DFT results

PBEsol predicts that LaInGe (space group C2/m) has a lowest ω_opt(Γ) (< 0 if imaginary) of 67.46 cm^-1, an electron-phonon mass enhancement parameter λ of 0.462 and an electron mean free path λ (300 K) of 5.892 nm.
r2SCAN predicts that V2ZnCu (space group P4mm) (on the lattice of V2AuCu) has a DOS within ~0.2 eV of EF of 0.953 states/eV per atom, an average Fermi velocity of 3.407 10⁵ m/s, a ħω_p (directional average) of 4.917 eV, an ab-plane unscreened plasma frequency of 5.635 eV, an intraband plasma energy for polarisation parallel to the c axis of 3.002 eV and a (ρλ)_avg over directions of 7.960 10⁻¹⁶ Ω m².